gallium niobium oxide GaNbO<sub>4</sub> (C2/m), (110) surface plane, 10.8 Å thick by DFT-PBEsol -> surface energy σ 0.77 J/m²